Computed values

rhombohedral ordered Cd0.5Zn0.5Te0.5Se0.5 (space group R3m) by r²SCAN+rVV10 -> shear modulus G 19 GPa, modulus of elasticity 51 GPa
TlLaGa4I8 (space group I-4) by r²SCAN+rVV10 -> shear modulus G 6 GPa, modulus of elasticity 16 GPa